| Formula | Space group | Functional | Volume [Å³ per atom] |
|---|---|---|---|
| Ti-Mo-Cu compound Ti6MoCu | Pmmm, #47 | r2SCAN meta-GGA | 16.1 |